non-crystalline In-Zn oxide of metal composition In:Zn = 5:1, In atom (bonded to 5 O at 2.09 to 2.19 Å), undefected host, quenched structure no. 2 by LAK on r²SCAN geometries (remark: such values missed their lab check, which had only other elements; a learned potential made the glass) -> C_Q (e²qQ/h) of ¹¹⁵In 236 MHz
non-crystalline In-Zn oxide of metal composition In:Zn = 2:1, In atom (bonded to 5 O and 1 H; to 6 O without the defect; 1.84 Å from the defect) at an O vacancy holding one H (charge +1; as H on metal; the missing O was bonded to 3 In and 1 Zn; nearest metals Zn at 2.2 Å, In at 2.2 Å, In at 2.3 Å, In at 2.3 Å and Zn at 3.4 Å) by DFT-r2SCAN (remark: such values missed their lab check, which had only other elements; a learned potential made the glass; the sign means little, as η is near 1) -> C_Q (e²qQ/h) of ¹¹⁵In 168 MHz, EFG asymmetry parameter η 0.92